{"formula": "Gd(SO4)F", "sg": "Pnma, no. 62", "xc": "r2SCAN meta-GGA", "average Bader volume per Gd atom [Å³]": 14.0, "average Bader volume per S atom [Å³]": 3.4, "average Bader volume per O atom [Å³]": 15.5, "average Bader volume per F atom [Å³]": 15.8}
{"formula": "K2Al(IO3)6", "sg": "R-3", "xc": "r2SCAN meta-GGA", "average Bader volume per K atom [Å³]": 19.5, "average Bader volume per Al atom [Å³]": 3.2, "average Bader volume per I atom [Å³]": 15.7, "average Bader volume per O atom [Å³]": 15.0}